DFT results

We ran GGA-PBEsol on Ge3Si (space group P-4m2) and found that its average volume per atom is 22 Å³ per atom.